First-principles data

r²SCAN+rVV10 run on Cr1 Mn1 V4 (P4/mmm), neutral antisite chromium on the vanadium sublattice (next to 4 Cr, 1 Mn and 9 V), 24-atom supercell, elemental reference states finished: formation energy E_f = 0.22 eV